| formula | space group | system | experimental value | method | result |
|---|---|---|---|---|---|
| tetragonal Ca3H2I4 | I4/mmm | P = 1.5 GPa | - | PBE0@PBE | calculated direct band gap 4.754 eV |
| trigonal ScI3 (scandium(III) iodide) | P-31m | - | - | PBE+D3(BJ) | bulk modulus K 13 GPa |
| Pb2HfTiO6 | P4/mmm | at 15 GPa | - | PBEsol | V/N 12.2 Å^3/atom |
| tetragonal Rb2PtH4 | I4/mmm | - | - | MACE-MPA-0 (machine-learned potential) | bulk modulus K 20 GPa |
| hexagonal-diamond germanium | - | +3% uniaxial deformation along [11-20] | - | Tersoff (force field) | lowest zone-centre optic mode frequency (negative when imaginary) 107.2 cm-1 |
| cubic ordered In0.75Ga0.25P | P-43m | - | - | PBEsol+D3(BJ) | Poisson's ratio (Voigt–Reuss–Hill average) 0.292; hardness (Vickers, empirical estimate) 5.378 GPa; aggregate compressional wave velocity V_P 5.078 km s⁻¹; polycrystalline transverse sound velocity 2.754 km s⁻¹; θ_D from the mean sound velocity 318.1 K |
| orthorhombic YSc4InN6 | Amm2 | - | - | PBEsol | calculated direct band gap 0.987 eV |
| full-Heusler MnPd2Sb | - | +1.6% uniaxial deformation along [001] | unstrained MnPd2Sb (L2_1 Heusler, Fm-3m): saturation moment per atom = 1.1 μB | r2SCAN+rVV10 | magnetic moment per atom 1.12 μB/atom |
| tetragonal RbCu4Te3 | P4/mmm | +4.5% equibiaxial strain in (001) | - | r²SCAN | V/N 24.6 Å^3/atom |
| tetragonal NdBi2O4Br | P4/mmm | - | - | PBE | calculated bandgap energy 0.00 eV |
| chalcopyrite CdSiAs2 | I-42d | - | a = 5.885, c = 10.881 Å (chalcopyrite, 298 K), density = 5.12 g/cm³ (chalcopyrite, 298 K, X-ray) | PBEsol | cell parameter a 5.884 Å; unit-cell edge length c 10.98 Å; density 5.074 g/cm³; avg. NN distance r_NN 2.434 Å |
| TaW3S8 | Pmm2 | +1% biaxial strain in the (010) plane | - | r2SCAN+D3(BJ) | V/N 18.6 Å^3/atom |
| Sb3InSe2Te4 | - | 2D slab, uniaxial ΔL/L_0 = +1.5% along the in-plane direction orthogonal to a shortest lattice vector | - | PBE | cell parameter a 4.206 Å; b 7.459 Å; avg. NN distance r_NN 2.917 Å; separation of the outermost nuclei along the surface normal 6.980 Å; minimum first-shell distance around Sb 2.880 Å; maximum distance from Sb to its first-shell neighbors 3.243 Å |
| tetragonal Ni2CuZn3 | P4/mmm | (110) in-plane biaxial strain of +2%, no out-of-plane cell relaxation | - | RPBE | mean density of states in a window of roughly ±0.2 eV centred on E_F 0.437 states/eV per atom; strain energy E_s 8.969 meV per atom; average in-plane stress (tensile positive) 5.497 GPa |
| WVS2Se2 | P3m1 | - | - | PBE | magnetic moment per atom 0.14 μB/atom |
| tetragonal HfZrSi2O8 | I-4m2 | -0.5% equibiaxial strain in (110) | - | PBEsol | calculated direct band gap 4.825 eV |